DFT results

At the DFT (r2SCAN) level, an O vacancy with 2 La in place of 2 Hf beside it near the interface of amorphous HfO2 on amorphous InGaZnO4 (0.0 Å into the amorphous HfO2 from interface 1) (remark: one site in one model; includes a wider rearrangement of the stack; a lower structure may be missing; not checked against measurements) shows a passivation reaction energy (negative if exothermic) exchanging atoms with double hcp La and hcp Hf (Fermi level at mid-gap of amorphous InGaZnO4) of 3.14 eV.